First-principles data

According to transition-state theory on HSE06-D3(BJ)//r²SCAN+rVV10 with a ωB97M-V cluster correction, the reaction O-H* + SiH3(NMe2) → O-SiH3* + HNMe2 (first ligand exchange) on α-cristobalite SiO2(101) with 4.9 single silanols per nm² (1.63 nm² cell) (remark: r2SCAN+rVV10 missed its lab check on barriers) has a log10 of the rate constant (s⁻¹) for reaction from the adsorbed state at 300 °C of 8.0 and a log10 of the rate constant (s⁻¹) for reaction from the adsorbed state at 400 °C of 8.5. At the transition-state theory on HSE06-D3(BJ)//r²SCAN+rVV10 with a CCSD(T) cluster correction level, the reaction AsH3(g) → AsH2* + H* (dissociative adsorption) at the two atoms of one dimer (bare Si and bare Si) on otherwise H-covered Si(001)-2×1 (2.36 nm² cell) (remark: r2SCAN+rVV10 missed its lab check on barriers) shows a log10 of the rate constant in s⁻¹ from the adsorbed state at 800 °C of 9.9 and a log10 of the rate constant in s⁻¹ from the adsorbed state at 1000 °C of 10.4. According to transition-state theory on rev-vdW-DF2//r²SCAN+rVV10, the reaction SiH2* → SiH* + H* (decomposition of an adsorbed fragment; the group's H moves to a surface Ge atom that is two bonds from its site) bridging the two atoms of one dimer (Ge and Ge) on otherwise clean Si(001)-2×1, with its top layer of Ge (2.36 nm² cell) (remark: r2SCAN+rVV10 missed its lab check on barriers; the path was followed in a higher electronic state) has a common logarithm of the reaction rate constant over the barrier (s⁻¹) at T = 400 °C of 3.8, a common logarithm of the reaction rate constant over the barrier (s⁻¹) at T = 600 °C of 5.9, a common logarithm of the reaction rate constant over the barrier (s⁻¹) at T = 800 °C of 7.2 and a common logarithm of the reaction rate constant over the barrier (s⁻¹) at T = 1000 °C of 8.1.